Formula & Space group & Case & Theory & Remark & Result \\
\hline
Mg2ZrO4 & C2/m & (010) surface, 8.3 Å film & DFT-PBEsol & - & conduction band minimum below the vacuum level 2.57 eV \\
Au$_4$ScCa & P4/mmm & $\mathrm{Pt_{Au}}$ defect (next to 5 Au, 4 Ca and 1 Sc), 1 in 16 & DFT-r2SCAN & - & cell parameter a 3.620 angstrom; c lattice constant 8.968 angstrom; average distance from the dopant site to its 10 nearest neighbors 2.985 angstrom; volumetric strain based on volume per atom -0.463 % \\
Al$_{11}$Ti$_5$ & Pmm2 & $\mathrm{Zn_{Al}}$ defect (site 2 of 11), 9.09% Zn & DFT (LDA) & - & density of states within about 0.4 eV of the Fermi energy 0.777 states/eV per atom \\
HfAg$_2$RbCsSe$_4$ & P2 & $\mathrm{V_{Ag}}^{×}$ defect (site 2 of 2), 36-atom cell & DFT-HSE06 & - & computed largest spacing between adjacent energy levels near the Fermi level 2.669 eV; computed E$_{gap}$ (HOMO-LUMO) 0.000 eV \\
YSeO$_3$F & P2$_1$/c & - & vdW-DF-cx & - & computed largest spacing between adjacent energy levels near the Fermi level 4.346 eV; computed E$_{gap}$ (HOMO-LUMO) 4.346 eV \\
MoPt4 & I4/m & - & DFT (LDA) & doubtful: it includes the strain energy of another functional's geometry & E$_{form}$ -0.28 eV per atom \\
Y$_8$Si$_3$Te$_3$Se & R$\bar{3}$m & $\mathrm{Se_{Si}}^{×}$ defect, 30-atom cell, from the pure elements & DFT-r2SCAN & - & formation energy E$_f$ -2.25 eV \\
MgLiCl$_2$Br & P2$_1$/m & (010)-oriented surface, 5.6 Å film & DFT-r2SCAN & - & computed band gap E$_g$ 5.26 eV \\
Ni$_6$SrP$_2$ & P4/mmm & $\mathrm{Ni_{P}}^{×}$ defect, 36-atom cell, from the pure elements & DFT-r2SCAN & - & formation energy E$_f$ 2.55 eV \\
Sn2Te3 & Pnma & - & DFT (LDA) & - & computed band gap E$_g$ 0.00 eV \\
ordered W$_{0.5}$Mo$_{0.5}$STe & Pm & nanosheet, 2 layers & rev-vdW-DF2 & doubtful & work function Φ 5.99 eV \\
Au$_8$Co & I4/mmm & - & DFT-PBEsol & not the ground state; without LO-TO splitting & highest phonon wavenumber at q = 0 (without LO–TO splitting) 151 cm-1 \\
Mg$_2$Ba$_3$As$_4$ & C2/m & - & SevenNet-l3i5 (machine-learned potential) & without LO-TO splitting & highest phonon wavenumber at q = 0 (without LO–TO splitting) 223 cm-1 \\
SnIn$_2$Cu$_4$Sb & Pm & - & DFT-PBEsol & - & longitudinal sound speed in the polycrystalline material 3.861 km/s; shear sound speed (polycrystalline) 1.848 km/s; θ$_D$ from elastic constants 237.9 K \\
PuB12 & Fm-3m & (001) surface, 7.4 Å film & DFT-r2SCAN & - & density of states within about 0.2 eV of the Fermi energy 0.178 states/eV per atom; spin polarization near the Fermi level 3.86 %; largest local magnetic moment (spin contribution) 4.844 Bohr magnetons \\
TaW3S3Se5 & Cm & neutral Ta interstitial, 24-atom cell, from the pure elements & DFT-HSE06 & doubtful: it includes the strain energy of another functional's geometry & formation energy E$_f$ 1.58 eV \\